Simulation summary

[PBEsol] La2In [P63/mmc]: magnetic moment = 0.0 μB per atom
[r2SCAN] TbHTe [P-6m2] (remark: 4f moments left out): magnetic moment = 0.0 μB per atom
[r2SCAN+rVV10] ZnBe2Se3 [Cmc21]: magnetic moment = 0.0 μB per atom
[r2SCAN+rVV10] TlHfTe2 [R-3m]: magnetic moment = 0.0 μB per atom